Simulation summary

When interstitial H near the Al₂O₃/Al₀.₂₅Ga₀.₇₅N(0001) interface (2.1 Å into the amorphous Al2O3 from interface 2, the N face, (000-1), of Al0.25Ga0.75N against Al2O3, bonded to 1 O at charge +1, bonded to 2 Al at charge -1) is calculated with HISS (remark: one site in one model; its depth differs with its charge; the same calculation in HSE06 missed its lab check), the transition level above valence band of Al0.25Ga0.75N (+1/-1) is 3.27 eV.
We ran ωB97M-V/C-PCM//B3LYP-D4 on Si nitride Si-N bond cleavage by H₂PO₄⁻ (Si(NH₂)(OH)₂-NHSiH₃ cluster, aqueous phase) (3 further explicit waters, etchant at 1 mol/L, associative path) (remark: this method missed its lab check) and found that its Gibbs energy of the reactant complex relative to the separated reactants (25 °C) is 6.1 kJ/mol, its Gibbs energy of the first transition state relative to the separated reactants (Si-O forms, 25 °C) is 24.3 kJ/mol, its Gibbs energy of the first intermediate relative to the separated reactants (adduct, 25 °C) is -28.7 kJ/mol, its Gibbs energy of the second transition state relative to the separated reactants (H transfer, 25 °C) is 13.6 kJ/mol, its Gibbs energy of the second intermediate relative to the separated reactants (adduct, 25 °C) is 6.9 kJ/mol and its Gibbs energy of the third transition state relative to the separated reactants (Si-N breaks, 25 °C) is 17.5 kJ/mol.
We ran r2SCAN+rVV10 on a substrate-free Hf₀.₅Zr₀.₅O₂ film 6 cation layers thick, cut parallel to the (001) plane of the antipolar Pbca crystal (indexed on a 10.0 × 5.2 × 5.1 Å cell, Hf and Zr in alternate planes, with 2 HF taken up on each face per 53 Å² cell) (remark: not checked against measurements) and found that its mean bond length of O bound to 4 cations (at the surface) is 2.19 Å, its mean Bader charge of O bound to 4 cations (at the surface) is -1.35 e, its mean bond length of OH bound to 2 cations (at the surface) is 2.18 Å and its mean Bader charge of OH bound to 2 cations (at the surface) is -0.67 e.
We ran ωB97M-V//ωB97X-D3(BJ) on gaseous SeMe(NiPr2) (name: (diisopropylamido)(methyl)selenium) (remark: not checked against measurements) and found that its vertical ionization energy is 7.81 eV, its adiabatic electron affinity (the anion is in loosely held pieces) is 0.19 eV and its anion vertical detachment energy (the anion is in loosely held pieces) is 2.09 eV.
We ran hybrid DFT (HSE06) on Ca on Ga's site next to Cl on O's site in beta-Ga2O3 in C2/m (charge +2, spin 1, on the Ga site with 4 O at a mean 1.84 Å and the O site with 3 Ga at a mean 1.91 Å, about C1 symmetry, nucleus: Ca with 6 O at 2.11 to 2.58 Å and 1 Cl at 2.60 Å, part of the defect, 2.18 Å from the atom with the most spin) (remark: the isotropic part lacks core polarization) and found that its principal ⁴³Ca hyperfine value (smallest in size) is -2.57 MHz, its principal ⁴³Ca hyperfine value (middle in size) is -2.71 MHz and its principal ⁴³Ca hyperfine value (largest in size) is -7.25 MHz.
When a gain peak (mostly the O-C stretch of CH3 bonded to O) in the infrared difference spectrum (after less before, reacting groups only, field normal to the surface, 20 cm-1 line width) of the step O-H* + SiPh(OMe)3 → O-SiPh(OMe)2* + MeOH on hydroxylated α-Al2O3(0001), with 15.3 bridging OH per nm² (1.4 nm² cell) is calculated with r2SCAN+rVV10 (remark: not checked against measurements; the product may have lower forms), the infrared intensity gained (per cell, as that of one line of the same height) is 67 km/mol.
When a substitutional F impurity at the O site adjacent to H at an interstitial site in o-HfO₂ in Pca2₁ (charge -1, spin 1/2, on the O site with 3 Hf at a mean 2.10 Å, about C1 symmetry, nucleus: Hf with 7 O at 2.03 to 2.26 Å, 5.88 Å from the atom with the most spin) is calculated with PBEsol on HSE06 geometries (remark: this charge is never the stable one; the electron may be partly the host's own), the net spin on the atom (in its Voronoi cell) is 0.011 electrons.
When the reaction SiHCl3* → SiHCl2* + Cl* on Si-terminated tetragonal MoSi2(112) precovered with 5.6 I per nm² (1.24 nm² cell) is calculated with r2SCAN+rVV10//rev-vdW-DF2 (remark: not checked against measurements; the surface itself rearranges; the layer rearranges into a higher form than its reference, and a lower one may exist; the search may have missed a lower arrangement of the layer), the reaction energy (each species adsorbed separately) is 0.56 eV.
We ran DFT (r2SCAN) on Y substituting for Al at an a-type threading edge dislocation (TED) in hexagonal AlN in P6₃mc (Burgers vector 1/3⟨11-20⟩, line along [0001], glide plane (1-100), core structure: 4 ring, one defect per 10.0 Å of line) (remark: this method missed its lab check in Si; the clean core has a lower form, which was corrected for) and found that its binding energy to the dislocation (positive if they attract, charge 0) is 3.62 eV.
We ran r2SCAN molecular dynamics on one impact of a neutral 25 eV Ar atom on bare (0001) surface of β-Si₃N₄ in a reconstructed form (incident along the normal, aimed at a point 0.1 Å from the middle of the widest gap between the top atoms, on a line that passes 0.24 Å from N 1.7 Å below the top and 1.54 Å from Si 1.9 Å below the top, slab at 0 K, depths below the host's highest atom, negative above it) (remark: one trajectory, not a mean) and found that its gain in potential energy (at 1.2 fs) is -0.02 eV, its gain in potential energy (at 7.1 fs) is 0.29 eV, its gain in potential energy (at 13.1 fs) is 2.56 eV, its gain in potential energy (at 20 fs) is 9.50 eV, its gain in potential energy (at 21.6 fs) is 10.21 eV and its gain in potential energy (at 34.4 fs) is 16.42 eV.
We ran ωB97M-V//ωB97X-D3(BJ) on the gas-phase ligand exchange via proton transfer AlH(CH₃)₂ + (CH₃)₂NNH₂ → Al(CH₃N(CH₃)NH)(CH₃)₂ + H₂ and found that its Eckart tunneling factor at the highest transition state (100 °C) is 0.66, its Eckart tunneling factor at the highest transition state (200 °C) is 0.69, its Eckart tunneling factor at the highest transition state (300 °C) is 0.71 and its Eckart tunneling factor at the highest transition state (400 °C) is 0.73.
When F⁻-induced cleavage of the Si-C bond of SiF₃-CH₂OH in water (cluster model of an as-deposited or plasma-treated low-k film) (3 further explicit waters, etchant at 1 mol/L, associative path) is calculated with ωB97M-V/SMD//B3LYP-D4 (remark: this method missed its lab check), the Gibbs energy barrier at 25 °C (largest rise from the reactants or any minimum reached first) is 125.0 kJ/mol, the log10 of the Eyring rate per bond in s⁻¹ (25 °C, 1 mol/L of etchant) is -9.1 and the log10 of the second-order Eyring rate constant per bond in L mol⁻¹ s⁻¹ (25 °C, dilute limit) is -3.8.
We ran BEEF-vdW on rev-vdW-DF2 geometries on an ordered monolayer of the phosphonic acid C7H9O3P (R-PO(OH)2 → RPO3H* + ½ H2, R = benzyl) on bare Al(111) (4.15 molecules per nm², 2 per cell) (remark: this kind of calculation missed its lab check; such changes were mostly too negative; a thicker slab binds a little more weakly) and found that its change in work function on coating is -1.55 eV.
We ran ωB97M-V//ωB97X-D3(BJ) on the gas-phase dissociation CoCp(PMe3)⁺ → CoCp + PMe3⁺ (remark: not checked against measurements) and found that its dissociation energy at 0 K is 3.85 eV.
When the reaction Ti(CH3CH(CH3)O)(NH3)* → Ti(CH3CH(CH3)OH)(NH2)* on N/Ti-terminated TiN(100) is calculated with rev-vdW-DF2 (remark: this method puts whole depositions too far uphill), the reaction energy (each species adsorbed separately) is 0.91 eV.
When Si on C's site next to vanadium (V, which isn't a vacancy) on Si's site in 4H-SiC in P63mc (4H polytype, charge +2, spin 1/2, on the hexagonal site of C and the hexagonal site of Si, about Cs symmetry, nucleus: Si with 4 C at 1.88 to 1.90 Å, 3.59 Å from the atom with the most spin, mean of 2 alike) is calculated with PBEsol on HSE06 geometries (remark: rough, as it's sensitive to the k-mesh; the isotropic part lacks core polarization), the isotropic ²⁹Si hyperfine coupling a is -10.7 MHz and the axial ²⁹Si hyperfine coupling b (A∥ = a + 2b) is -0.84 MHz.